Computed values

antipolar orthorhombic (Pbca) Hf0.5Zr0.5O2 with Se on 6.25% of the anion sites, 0 GPa, Hf16Zr16O60Se4 quasirandom supercell, single configuration by r2SCAN (remark: not checked against measurements; the antipolar phase is strongly distorted) → computed band gap (counting any defect levels) 1.85 eV
rocksalt-structured GaN with 25% of its cation sites taken by Mg and 25% by Ge, 0 GPa, Ga24Mg12Ge12N48 quasirandom supercell, single configuration by HSE06 on r²SCAN+rVV10 geometries (remark: this method missed its lab check) → computed band gap (counting any defect levels) 2.46 eV
calcium- and oxygen-doped cubic rocksalt AlN (2.08% of cation sites and 2.08% of anion sites, respectively), 0 GPa, Al47CaN47O quasirandom supercell, single configuration by LDA (remark: the same calculation in HSE06 missed its lab check) → computed band gap (counting any defect levels) 4.45 eV
bilayer of H-MoSTe (S-Mo-Te from the bottom) in AbA CaC stacking, stacking sequence read from the bottom up, capital letters denote anions by HSE06 on r²SCAN+rVV10 geometries (remark: not checked against measurements; rough, as the gap is nearly or fully closed) → computed band gap 0.06 eV
5-layer MoSe2 with the layer registry AbA/BcB/CaC/BcB/CaC, stacking sequence read from the bottom up, capital letters denote anions by HSE06 on r²SCAN+rVV10 geometries (remark: not checked against measurements) → computed band gap 1.51 eV
bilayer of GaSe-type GaInSe2 (Se-Ga-In-Se from the bottom) in AbbA BccB stacking, stacking sequence read from the bottom up, capital letters denote anions by LDA (remark: not checked against measurements) → computed band gap 1.04 eV
rocksalt-structured AlN with 12.5% of its cation sites taken by Zn and 12.5% by Sn, 0 GPa, Al36Zn6Sn6N48 quasirandom supercell, single configuration by r²SCAN+rVV10 (remark: the same calculation in HSE06 missed its lab check) → computed band gap (counting any defect levels) 2.95 eV
ZB ZnO containing 25% lithium and 25% boron (cation basis), 0 GPa, Zn24Li12B12O48 quasirandom supercell, single configuration by r²SCAN+rVV10 (remark: the same calculation in HSE06 missed its lab check) → computed band gap (counting any defect levels) 1.99 eV
layered hexagonal Al0.75Sc0.25N, held flat, with Zr substituted on 6.25% of cation sites and 2.08% of cation sites left vacant for charge compensation, on a wurtzite-phase (0001) template at -3% epitaxial strain, single quasirandom Al32Sc12Zr3N48 supercell by r2SCAN (remark: the same calculation in HSE06 missed its lab check) → computed band gap (counting any defect levels) 2.23 eV
monoclinic (P21/c) Hf0.5Zr0.5O2 with Sc on 6.25% of the cation sites and Cl on 3.12% of the anion sites, stress-free, one quasi-random Hf15Zr15Sc2O62Cl2 cell by HSE06 on r²SCAN+rVV10 geometries (remark: not checked against measurements) → computed band gap (counting any defect levels) 5.42 eV
a bilayer of ZrSSe (S-Zr-Se from the bottom) on ZrSe2 in AbC AcB stacking, sites lettered from the bottom, anions in capitals, strained to a common lattice by HSE06 on r²SCAN+rVV10 geometries (remark: not checked against measurements) → computed band gap 1.08 eV
aluminum and tantalum co-doped tetragonal-phase Hf0.5Zr0.5O2 (P42/nmc), at 6.25% and 6.25% of cation sites, respectively, polar-phase (001) in-plane lattice, ε∥ = 0%, this phase in its lowest-energy epitaxial orientation, single quasirandom Hf14Zr14Al2Ta2O64 supercell by HSE06 on r²SCAN+rVV10 geometries (remark: not checked against measurements; the tetragonal cell is distorted, and is tetragonal only on average) → computed band gap (counting any defect levels) 5.45 eV